Calculated properties

Formula; Symmetry; Method; Result
Cl6 Mg1 V1; R-3, rhombohedral; MACE-MPA-0 (machine-learned potential); "shear modulus (Hill average) 16.54 GPa; Young's modulus (Hill average) 37.08 GPa; elastic constant C11 30.18 GPa; elastic constant C12 -2.14 GPa; elastic constant C13 12.30 GPa; elastic constant C33 62.38 GPa"
Al2 In1 N1 P2; Imm2, orthorhombic; PET-OMat-S+D3(BJ) (machine-learned potential); "shear modulus (Hill average) 49.02 GPa; Young's modulus (Hill average) 126.0 GPa; Poisson's ratio (Hill average) 0.285; Vickers hardness (empirical estimate) 7.401 GPa; longitudinal speed of sound in a polycrystal 6.612 km/s; transverse speed of sound in a polycrystal 3.623 km/s"
Al2 B1 Nd1 Os2; P4/mmm, tetragonal; PET-OMat-S (machine-learned potential); "shear modulus (Hill average) 97.25 GPa; Young's modulus (Hill average) 239.5 GPa; elastic constant C11 371.9 GPa; elastic constant C12 76.02 GPa; elastic constant C13 53.46 GPa; elastic constant C33 253.7 GPa"
Au1 Pd1 Ti6; Pm-3, cubic; PET-OMAD-S (machine-learned potential); "shear modulus (Hill average) 64.73 GPa; Young's modulus (Hill average) 167.2 GPa; elastic constant C11 224.6 GPa; elastic constant C12 88.65 GPa; elastic constant C44 62.64 GPa; Poisson's ratio (Hill average) 0.292"